Calculated properties

alpha-cristobalite SiO2 (101) surface, single silanol coverage 4.9 /nm², reaction O-Co(EtCp)* + H2O → O-Co(OH)* + EtCpH (co-reactant's ligand exchange; following O-H* + Co(EtCp)2 → O-Co(EtCp)* + EtCpH; the grafted Co is bonded to one O and one OH of the surface), cell cross-section 1.63 nm² parallel to the surface by HSE06-D3(BJ)//r2SCAN+rVV10 (remark: not checked against measurements; its electronic state is in doubt) → adsorption energy before reaction (negative if bound) -0.41 eV